With rev-vdW-DF2, we obtain for Pd at one outermost-plane Si site of the Si-terminated MnP-type RhSi(011) slab (axes chosen so that b < a < c) a height of Pd above the clean surface's top atoms of 0.55 Å, a displacement of Pd from the lattice site of 0.60 Å, a distance from Pd to the nearest Si of 2.49 Å, a distance from Pd to the nearest Rh of 2.63 Å, a Bader charge of Pd of -0.19 e and a largest displacement of a host atom of 0.21 Å.